When an ultrathin sheet of NbSnSe4 is calculated with PBEsol, the average nearest-neighbor distance is 2.609 Å, the thickness between the outermost atoms is 3.145 Å, the cell length a is 3.576 Å, the unit cell dimension b is 6.707 Å and the mean Se-site bond distance (CN = 3) is 2.663 Å. We ran PBEsol on an ultrathin sheet of ZrSnSe4 (in-plane uniaxial ε = +2%, ⊥ shortest lattice translation, other dimensions kept constant) and found that its calculated electronic band gap is 0.00 eV. When silicon carbide (P63/mmc, #194) is calculated with r²SCAN (remark: doubtful), the enthalpy of formation is 0.50 eV atom⁻¹. In the lab, SiC (phase not stated) shows a formation enthalpy of -15.2 kcal/mol. When β-divanadium hydride (C2/m, #12) is calculated with PBE, the electronic DOS in a window of about ±0.2 eV centered on the Fermi energy is 0.733 states/eV per atom and the Fermi-surface average of v_F is 3.345 10⁵ m/s. We ran PBEsol on Ge3Si (P-4m2, #115) (+3% [100]/[001] shear strain) (remark: without LO-TO splitting) and found that its highest optical phonon frequency at Γ is 391 cm-1. We ran LDA on HfO2 (P42/nmc) and found that its enthalpy of formation is -4.02 eV atom⁻¹. Experiment gives HfO2 (phase not stated) a formation enthalpy of -1147.7 kJ/mol. When CrVS4 (P2/m, #10) (-4.5% biaxial (001) strain at constant perpendicular cell length) is calculated with PBE+D3(BJ), the total magnetic moment per atom is 0.00 μ_B/atom. We ran PBE+rVV10L on CdZnTe2 (R3m, #160) (ε_biax = +1% in the (0001) plane) and found that its electron band mass is 0.06 m0. When WMoC (P3m1) is calculated with PBEsol, the enthalpy of formation is -0.09 eV atom⁻¹. We ran PBE on TiTa (Cmmm) (-2.4% uniaxial strain along [100]) and found that its lowest ω_opt(Γ) (< 0 if imaginary) is 23.86 cm-1. We ran PET-MAD-S 1.6 (machine-learned potential) on strontium nitride chloride (R-3m, #166) and found that its enthalpy of formation is -1.71 eV atom⁻¹. We ran PBE on Ga5AlP6 (P3m1, #156) (ε_biax = -0.5% in the (0001) plane) and found that its total (electronic + ionic) dielectric constant is 12.1. We ran PBE on ThCr2Si2-type YIr2Si2 and found that its electronic DOS in a window of about ±0.2 eV centered on the Fermi energy is 0.341 states/eV per atom. When Al3AsP2 (P3m1, #156) is calculated with PBEsol, the elastic tensor component C13 is 43.67 GPa, the elastic tensor component C33 is 157.6 GPa, the elastic tensor component C44 is 38.37 GPa, the VRH Poisson's ratio is 0.273, the empirically estimated Vickers hardness is 6.589 GPa and the aggregate compressional wave velocity V_P is 7.024 km/s. We ran PBEsol on RbNaO (P4/nmm, #129) and found that its enthalpy of formation is -0.85 eV atom⁻¹. We ran revPBE on PbBF4I (F-43m) and found that its electron band mass is 1.37 m0. When GeCo (Pm-3m) (spins alternating (111) planes) is calculated with r²SCAN (remark: doubtful: it includes the strain energy of another functional's geometry), the energy difference ΔE relative to the calculation started from ferromagnetic (FM) order is 212.6 meV per Co atom. When InAlPAs (R3m, #160) (+2% biaxial (0001) strain at constant perpendicular cell length) is calculated with GFN1-xTB (tight binding), the elastic strain energy is 8.181 meV atom⁻¹ and the average in-plane stress (tensile positive) is 2.655 GPa. We ran PBEsol on an ultrathin sheet of rhenium ditelluride and found that its lowest ω_opt(Γ) (< 0 if imaginary) is 125.2 cm-1. We ran PBE on BaHf2O5 (C2/m, #12) and found that its volume per atom is 15.1 Å³/atom. We ran PBE on CoAl (P213) (+4.5% biaxial strain in the (111) plane) and found that its electronic DOS in a window of about ±0.2 eV centered on the Fermi energy is 0.932 states/eV per atom. We ran PBE on Sc3AlN4 (I4/mmm, #139) and found that its volume per atom is 10.8 Å³/atom. When beta-magnesium arsenide is calculated with PBEsol (remark: without LO-TO splitting), the highest optical phonon frequency at Γ is 285 cm-1. We ran PBE on CdNi3O4 (C2/m) and found that its total magnetic moment per atom is 0.00 μ_B/atom.